Simulation summary

Q: What does r2SCAN's bands fitted to HSE06's (with spin-orbit coupling) give for HgCd4S5 (R3m)?
A: The HSE06+SOC band gap of the bands used (negative for band overlap) is 1.51 eV.

Q: What does r2SCAN's bands fitted to HSE06's (with spin-orbit coupling) give for BaCu2GeS4 (P3121, #152) (temperature: 900, bands: hse06, doping: 19)?
A: The HSE06+SOC band gap of the bands used (negative for band overlap) is 2.36 eV.

Q: What does r2SCAN's bands fitted to HSE06's (with spin-orbit coupling) give for warwickite-type MgGaO(BO3) (temperature: 900, bands: hse06, doping: 19)?
A: The HSE06+SOC band gap of the bands used (negative for band overlap) is 5.29 eV.

Task: estimate the r2SCAN's bands fitted to HSE06's (with spin-orbit coupling) result for Sr2Sn (Pnma) (temperature: 900, bands: hse06, doping: 20).
Answer: HSE06+SOC band gap of the bands used (negative for band overlap) 0.57 eV

Task: estimate the r2SCAN's bands fitted to HSE06's (with spin-orbit coupling) result for cassiterite (tin dioxide).
Answer: HSE06+SOC band gap of the bands used (negative for band overlap) 2.86 eV

Task: estimate the r2SCAN's bands fitted to HSE06's (with spin-orbit coupling) result for chalcopyrite copper aluminum ditelluride (temperature: 600, bands: hse06, doping: 19).
Answer: HSE06+SOC band gap of the bands used (negative for band overlap) 2.07 eV

Q: What does r2SCAN's bands fitted to HSE06's (with spin-orbit coupling) give for CuZn2AlTe4 (I-42m, #121) (temperature: 600, bands: hse06, doping: 20)?
A: The HSE06+SOC band gap of the bands used (negative for band overlap) is 2.04 eV.

Q: What does r2SCAN's bands fitted to HSE06's (with spin-orbit coupling) give for Zn2Si2SbAs3 (C2) (temperature: 600, bands: hse06, doping: 20)?
A: The HSE06+SOC band gap of the bands used (negative for band overlap) is 1.30 eV.

Task: estimate the r2SCAN's bands fitted to HSE06's (with spin-orbit coupling) result for SrCa(O2)2 (P4/mmm) (temperature: 600, bands: hse06, doping: 19).
Answer: HSE06+SOC band gap of the bands used (negative for band overlap) 4.76 eV

Q: What does r2SCAN's bands fitted to HSE06's (with spin-orbit coupling) give for Cu2CdSiTe2Se2 (Fmm2, #42) (temperature: 600, bands: hse06, doping: 19)?
A: The HSE06+SOC band gap of the bands used (negative for band overlap) is 1.08 eV.

Task: estimate the r2SCAN's bands fitted to HSE06's (with spin-orbit coupling) result for strontium phosphide (Sr3P2) (I-42d, #122) (temperature: 600, bands: hse06, doping: 20).
Answer: HSE06+SOC band gap of the bands used (negative for band overlap) 0.65 eV

Task: estimate the r2SCAN's bands fitted to HSE06's (with spin-orbit coupling) result for La2MgNiO6 (R-3, #148) (temperature: 600, bands: hse06, doping: 19).
Answer: HSE06+SOC band gap of the bands used (negative for band overlap) 2.66 eV